{"compound": "orthorhombic RuCo", "space_group": "Cmmm", "method": "GGA-PBE", "formation energy [eV/atom]": 0.38}
{"compound": "orthorhombic Ti₃Nb₂WN₆", "space_group": "Cmmm", "method": "GGA-PBE", "remark": "doubtful: it includes the strain energy of another functional's geometry", "formation energy [eV/atom]": -1.15}
{"compound": "tetragonal Zn₅S₃Se₂", "space_group": "I4̄m2", "method": "r2SCAN meta-GGA", "formation energy [eV/atom]": -0.92}
{"compound": "orthorhombic Fe₂PtNi", "space_group": "Pmmm", "method": "PET-OMat-S (machine-learned potential)", "formation energy [eV/atom]": -0.14}
{"compound": "orthorhombic Zr₂NbCN₂", "space_group": "Immm", "method": "WC", "remark": "doubtful: it includes the strain energy of another functional's geometry", "formation energy [eV/atom]": -1.59}
{"compound": "triclinic Li₃AlAs₂Mo₂O₁₄", "space_group": "P1̄", "method": "GGA-PBE", "formation energy [eV/atom]": -1.95}
{"compound": "monoclinic ScBN₂", "space_group": "C2/m", "method": "GGA-PBEsol", "remark": "doubtful: it includes the strain energy of another functional's geometry", "formation energy [eV/atom]": -0.79}
{"compound": "monoclinic YLuSi₂O₇", "space_group": "C2", "method": "GGA-PBEsol", "formation energy [eV/atom]": -3.29}